Calculated properties

K2NiF4-type Ba2SnO4 | PBEsol | directional harmonic mean hole mass ⟨1/mh*⟩⁻¹ 1.698 mₑ | median energy of optical excitations 8.121 eV
CsMg2Cd2As3 (Pmmm) | PBEsol | directional harmonic mean hole mass ⟨1/mh*⟩⁻¹ 0.200 mₑ
Pb3CdS2Se2 (R3m) | PBEsol | directional harmonic mean hole mass ⟨1/mh*⟩⁻¹ 0.251 mₑ
C18H4Cl4As4S4 (P-1) | rVV10 (remark: doubtful) | directional harmonic mean hole mass ⟨1/mh*⟩⁻¹ 3.121 mₑ
Mg2PtO4 (Cmmm) | r2SCAN | directional harmonic mean hole mass ⟨1/mh*⟩⁻¹ 1.630 mₑ | G_VRH 74.00 GPa | aggregate Young's modulus Y (VRH) 184.9 GPa | isotropic Poisson ratio (VRH) 0.249 | polycrystalline longitudinal sound velocity 5.785 km s⁻¹
Al6Se5S (P3m1), at 1.5 GPa | rev-vdW-DF2 | directional harmonic mean hole mass ⟨1/mh*⟩⁻¹ 0.377 mₑ
ScHfNO2 (I212121) | PBEsol | directional harmonic mean hole mass ⟨1/mh*⟩⁻¹ 0.951 mₑ
Sr2PbO4 (I4/mmm) | BEEF-vdW | directional harmonic mean hole mass ⟨1/mh*⟩⁻¹ 1.555 mₑ | G_VRH 48.63 GPa | aggregate Young's modulus Y (VRH) 123.2 GPa | stiffness matrix element C11 160.2 GPa | stiffness matrix element C12 31.18 GPa
PbBF5 (Pmn21) | r2SCAN | directional harmonic mean hole mass ⟨1/mh*⟩⁻¹ 2.479 mₑ | median energy of optical excitations 9.919 eV
Sn5GeN8 (R-3m) | AK13 | directional harmonic mean hole mass ⟨1/mh*⟩⁻¹ 0.959 mₑ
YbIn2O4 (C2/m), [0001]–[1-100] shear strain: +4.5% | PBEsol (remark: 4f levels left out) | directional harmonic mean hole mass ⟨1/mh*⟩⁻¹ 1.592 mₑ | strain energy 2.944 meV per atom | shear stress τ 1.464 GPa
W4Te7Se (Cm) | r2SCAN+rVV10 (remark: doubtful) | directional harmonic mean hole mass ⟨1/mh*⟩⁻¹ 1.245 mₑ
AlBN2 (Pmm2), pressurized to 4 GPa | rev-vdW-DF2 | directional harmonic mean hole mass ⟨1/mh*⟩⁻¹ 1.204 mₑ
Cs2SnBrCl3I2 (Aem2) | PBEsol | directional harmonic mean hole mass ⟨1/mh*⟩⁻¹ 0.732 mₑ | energy relative to the ordered Fmm2 structure 4.211 meV per atom
WMo2Se6 (P-6m2), +3% isotropic strain within the (0001) plane | rev-vdW-DF2 | directional harmonic mean hole mass ⟨1/mh*⟩⁻¹ 0.895 mₑ | strain energy 23.08 meV per atom | average in-plane stress (σxx + σyy)/2 (tensile > 0) 5.657 GPa
Mg2Be4Se3Te3 (P3m1) | r2SCAN | directional harmonic mean hole mass ⟨1/mh*⟩⁻¹ 0.477 mₑ
chloranil (C6Cl4O2), +1.5% isotropic strain within the (001) plane | r2SCAN+rVV10 | directional harmonic mean hole mass ⟨1/mh*⟩⁻¹ 2.643 mₑ
zinc-blende SiGe (F-43m), -1% uniaxial strain along [001] | r2SCAN | directional harmonic mean hole mass ⟨1/mh*⟩⁻¹ 0.172 mₑ | strain energy 0.856 meV per atom | uniaxial stress (+ tensile, − compressive) -1.212 GPa
CdGaPSe (R3m) | rSCAN | directional harmonic mean hole mass ⟨1/mh*⟩⁻¹ 0.216 mₑ
ZnCN2 (P63/mmc) | PBEsol (remark: doubtful) | directional harmonic mean hole mass ⟨1/mh*⟩⁻¹ 1.091 mₑ
Te2Se (P63mc), +3% uniaxial strain along [0001], other dimensions held | rev-vdW-DF2 | directional harmonic mean hole mass ⟨1/mh*⟩⁻¹ 0.270 mₑ | strain energy 2.727 meV per atom | uniaxial stress (+ tensile, − compressive) 0.938 GPa
InGaS3 (P61), pressurized to 1.5 GPa | PBEsol (remark: doubtful: two programs disagree under PBEsol) | directional harmonic mean hole mass ⟨1/mh*⟩⁻¹ 1.714 mₑ
LiZrCoSi (F-43m), on the lattice of LiZrIrSi | r2SCAN-L | directional harmonic mean hole mass ⟨1/mh*⟩⁻¹ 1.384 mₑ | largest on-site spin moment 0.005 μ_B
C6H4F8N2O6 (P-1) | HISS (remark: doubtful) | directional harmonic mean hole mass ⟨1/mh*⟩⁻¹ 5.948 mₑ